With r²SCAN, we obtain for HfCrSn2 intermetallic [Pmma, #51] (NM calculation) a theoretical density of 8.80 g/cm3, a cohesive energy of 3.64 eV per atom and a density of states at the Fermi level of 1.117 per eV per atom. Calculations on MnI2Cl8 [P42/n, #86] with r2SCAN+U+rVV10 yield a maximum on-site magnetic moment of 4.47 μ_B, a magnetisation μ_0M of 0.00 T and an E(lowest non-FM order) − E(FM) of -1 meV per magnetic atom.